At the PET-OMAD-S (machine-learned potential) level, Mo4Si10V [I4/mmm] shows a lowest optical phonon at the zone centre (negative if imaginary) of 84.58 cm⁻¹.
According to DFT-PBE, K4P2Zn [R-3m] has a lowest optical phonon at the zone centre (negative if imaginary) of 51.77 cm⁻¹.